| Compound | Space group | Method | Modulus of elasticity in shear [GPa] | Young's modulus [GPa] | Negative ratio of transverse to axial strain | D_calc [g cm⁻³] | Bulk modulus of elasticity [GPa] | Universal anisotropy |
|---|---|---|---|---|---|---|---|---|
| Sc₂PdZn₆ | C2/m | r²SCAN | 26.2 | 72.2 | 0.38 | 6.72 | 99.2 | 3.8 |